Calculated properties

Ag2Al2TeSe3 (C2) was studied in r2SCAN and r2SCAN+rVV10, where its highest polar longitudinal frequency equals 382 cm-1.